When IrCr2PO8 (space group Cmmm, #65) is calculated with MACE-MPA-0 (machine-learned potential), the bulk modulus is 218 GPa.

When Rh7Zn (space group Fm-3m, #225) is calculated with GGA-PBEsol, the bulk modulus is 271 GPa.

We ran MACE-MPA-0 (machine-learned potential) on SrCo2GeP (space group Cm, #8) and found that its bulk modulus is 68 GPa.

We ran HSE on Ni3Sb (space group I4/mmm) and found that its bulk modulus is 187 GPa.

We ran PET-MAD-S 1.6 (machine-learned potential) on InGa4AlN6 (space group Pmm2, #25) and found that its bulk modulus is 184 GPa.

When TaPd12 (space group Im-3) is calculated with EAM (force field), the bulk modulus is 177 GPa.

We ran PET-OMat-S (machine-learned potential) on TiTaMoIr (space group F-43m, #216) and found that its bulk modulus is 225 GPa.

When Ag2AlGaS4 (space group I-42m, #121) is calculated with MACE-MPA-0 (machine-learned potential), the bulk modulus is 61 GPa.

When BeCd5S4Te2 (space group P3m1, #156) is calculated with r²SCAN, the bulk modulus is 55 GPa.

We ran PET-OMat-S (machine-learned potential) on YNiGeSi (space group Cmcm, #63) and found that its bulk modulus is 108 GPa.

When CaAuMg3 (space group I4mm, #107) is calculated with MACE-MPA-0 (machine-learned potential), the bulk modulus is 33 GPa.

When TiCoPtZn (space group F-43m, #216) is calculated with r²SCAN (remark: not the ground state), the bulk modulus is 180 GPa.

We ran GGA-PBEsol on BeZn3SeTe3 (space group Amm2, #38) and found that its bulk modulus is 56 GPa.

When Cr2HgN (space group Pmmn, #59) is calculated with PET-OMat-S (machine-learned potential), the bulk modulus is 112 GPa.

We ran PET-MAD-S 1.6 (machine-learned potential) on NbSbO5 (space group P4/nmm, #129) and found that its bulk modulus is 101 GPa.

We ran MACE-MPA-0 (machine-learned potential) on Mg2LaTaO6 (space group R3, #146) and found that its bulk modulus is 117 GPa.